First-principles data

## Sn2Ge2Te3Se, sheet
PBE results
energy of mixing from SnGeSe2 and SnGeTe2 as such sheets: 15.03 meV/atom

## Ge1 Se1 Sn1 Te1, two-dimensional crystal
MACE-MPA-0 (machine-learned potential) results
energy of mixing from SnGeSe2 and SnGeTe2 as such sheets: 2.250 meV/atom